Computed values

We ran r²SCAN on the V3Rh2 (110) surface in No. 139 (8.3 Å film) and found that its electronic density of states near the Fermi level (within about 0.2 eV) is 1.372 states/eV per atom.